DFT-PBEsol gives TiTaCSi (Pmm2) a formation energy per atom of -0.32 eV per atom.